DFT results

r²SCAN+rVV10 run on fluorinated wz-ZnO(10-10), 11.9 F nm⁻², ligand transfer F* + TaCl5 → Cl* + TaFCl4, which hands Cl to a top Zn atom (originally bonded to 4 F and 1 O), 1.34 nm^2 surface supercell (remark: the surface is metastable, as it has a lower form) finished: bond length of the newly formed Cl–Zn bond in the product state = 2.29 angstrom
r²SCAN+rVV10 run on ZnF2(110) with a single ZnF2 unit added, ligand transfer F* + BCl3 → Cl* + BFCl2, which hands Cl to the added Zn atom (originally bonded to 5 F), 1.65 nm^2 surface supercell (remark: the product has a lower form) finished: bond length of the newly formed Cl–Zn bond in the product state = 2.09 angstrom